Simulation summary

We ran r²SCAN+rVV10 on a vacuum-separated ZrO2 (001) slab containing 2 cation planes and constructed from the non-centrosymmetric orthorhombic structure (space group Pca2_1) (polar along c, both faces bare and identified by their as-cleaved polarity) (remark: not checked against measurements; the film left that phase as it relaxed, and what it became depends on the search) and found that its separation of cation layers 1 and 2 (layer 1 at the face with positive polarization charge) is 2.761 Å.